Calculated properties

tetragonal ScPtAg [P4/nmm, tetragonal] by PBEsol -> density of states within about 0.2 eV of the Fermi level 0.528 states/eV per atom, shear modulus (Hill average) 32.02 GPa, Young's modulus (Hill average) 88.35 GPa, elastic constant C11 138.4 GPa, elastic constant C12 130.2 GPa, elastic constant C13 89.36 GPa
monoclinic Y6BS5(100) slab [C2/m, monoclinic], slab thickness = 9.4 Å by HSE06 -> density of states within about 0.2 eV of the Fermi level 0.279 states/eV per atom
fluorite-type PtSn2 [Fm-3m, cubic], Lu(Pt) defect, 1/8 substitution by EV93 -> density of states within about 0.4 eV of the Fermi level 0.377 states/eV per atom
Cd3Zn2Te5 [Cm] by PBEsol -> bulk modulus 44 GPa